Si(100)-2×1 with the dangling bond of every dimer atom saturated by one H, etch step (*Si)SiH3 → *SiH + SiH2(g) (SiH2 leaving; once the site has reacted with 2 H2), 1.18 nm² cell / HSE06-D3(BJ)//r2SCAN+rVV10 (remark: r2SCAN+rVV10 missed its lab check on desorption; may include the relief of strain in an etched pit) / reaction energy (to the separated products) 2.87 eV
Ru (space group P6$_{3}$/mmc, No. 194), [1$\bar{2}$10]-oriented step edge, as found on vicinal surfaces inclined toward (10$\bar{1}$0), on the (10$\bar{1}$1) face, unreconstructed, terrace ending in a close pair of planes, one layer high, from the vicinal (40-43) surface with terraces 18.2 Å wide, lowest-energy edge termination in PBEsol, whose least coordinated atom is Ru with 8 neighbours, for the Ru atom with 10 neighbours within 3.15 Å / DFT (PBEsol) / outward displacement from the bulk site (normal to the vicinal surface) 0.00 Å / mean change in its bond lengths from the bulk -0.5 % / centre of its occupied d states (relative to the Fermi level) -2.97 eV
gaseous RhO(OH)⁺, doublet, cation of: hydroxooxorhodium / PBE0-D3(BJ)//ωB97X-D3(BJ) / electronic energy of the quartet relative to the doublet 0.30 eV
NdScO$_{3}$ (ilmenite type), stress-free, space group R-3 / HSE06 on r2SCAN+rVV10 geometries (remark: not checked against measurements; the ilmenite-type cell's phonons weren't tested; 4f levels left out) / computed band gap 5.57 eV
dissociative electron attachment to gas-phase Ga(CF$_{3}$)$_{3}$ forming CF$_{3}$⁻ and Ga(CF$_{3}$)$_{2}$ / ωB97M-V//ωB97X-D3(BJ) (remark: not checked against measurements) / thermochemical threshold energy at 0 K 1.15 eV
the aqueous cleavage of the Ge-Ge bond of Ge(SiH3)2(OH)-GeH3 (a cluster model of SiGe) by HF2⁻, 3 further explicit waters, etchant at 1 mol/L, direct path with no adduct / ωB97M-V/SMD//B3LYP-D4 (remark: this method missed its lab check) / electronic energy of the reactant complex relative to the separated reactants -35.4 kJ/mol / electronic energy of the first transition state relative to the separated reactants (Ge-F forms and Ge-Ge breaks) 66.2 kJ/mol / electronic energy of the first intermediate relative to the separated reactants (with the bond broken and a new group on the center) 53.0 kJ/mol / electronic energy of the second transition state relative to the separated reactants (Ge-F forms and 2 H transfers) 86.7 kJ/mol / electronic energy of the second intermediate relative to the separated reactants (with the bond broken and a new group on the center) 61.2 kJ/mol / electronic energy of the third transition state relative to the separated reactants (H transfer) 64.7 kJ/mol
AlN (space group P63mc), recoiling N atom, wurtzite structure, bonded to 4 Al, 192-atom cell at 0 K, kicked about 3° off the line of one of its bonds, towards that neighbour, 3° from pointing at a bonded neighbour, 71° from the c axis, on a line that passes 0.1 Å from the Al atom 1.9 Å ahead, one trajectory after a recoil of 39.1 eV / r2SCAN molecular dynamics / kinetic energy of the struck atom (at 293.92 fs) 0.05 eV
the reaction Zr(N(CH3)2)2(Cp)* → Zr(N(CH3)2)2* + (Cp)* on Si-terminated ZrSi2(021) (axes c < a < b) / harmonic transition-state theory on optB88-vdW//rev-vdW-DF2 (remark: the same calculation in rev-vdW-DF2 missed its lab check on barriers; the saddle has no imaginary mode on a rigid slab; the barrier may be far too high, as the path may not begin at the reactant's lowest pose; DFT didn't follow the whole path) / log10 of the forward rate constant in s⁻¹ (200 °C) -5.3 / log10 of the forward rate constant in s⁻¹ (300 °C) -1.9 / log10 of the forward rate constant in s⁻¹ (400 °C) 0.5 / log10 of the backward rate constant in s⁻¹ (300 °C, per site at unit coverages) 1.7
α-cristobalite SiO$_{2}$(101) with single silanols (one OH per surface Si) at 4.9 per nm², reaction O-MoCl3(OH)* + H2O → O-MoCl2(OH)2* + HCl (co-reactant's ligand exchange; following O-H* + MoCl5 → O-MoCl4* + HCl and then O-MoCl4* + H2O → O-MoCl3(OH)* + HCl; the grafted Mo is bonded to one O of the surface), 1.63 nm² cell / transition-state theory on RPBE//r2SCAN+rVV10 (remark: r2SCAN+rVV10 missed its lab check on barriers; the products lie above the transition state) / log10 of the rate constant of crossing the barrier in s⁻¹ (from the adsorbed state, 400 °C) 7.1
CTa (space group Fm$\bar{3}$m, No. 225), random substitution of carbon by oxygen, 5.8 per 100 lattice sites, or 12% of the C sites, atoms at rest, averaged over directions / PBEsol + Kubo-Greenwood (remark: not checked against measurements) / residual resistivity 48.0 μΩ cm / residual resistivity per defect concentration 8.3 μΩ cm per % of sites
the reaction Ta(CH3)3(NH3)Cl2* → Ta(CH3)3Cl2* + NH3* on N-terminated ε-TaN(10-11) / r2SCAN+rVV10//rev-vdW-DF2 (remark: the same calculation in rev-vdW-DF2 missed its lab check; the barrier may be far too high, as the path may not begin at the reactant's lowest pose) / activation barrier from the adsorbed reactant 1.02 eV
gas-phase HCl activation by Co(CH$_{2}$CHCH$_{2}$)(CO)$_{2}$ through oxidative addition to yield CoH(CH$_{2}$CHCH$_{2}$)Cl(CO)$_{2}$ / r2SCAN-D4//ωB97X-D3(BJ) (remark: the same calculation in ωB97M-V missed its lab check on activation energies) / activation enthalpy at 298 K (from separated reactants, singlet path) 12.8 kJ/mol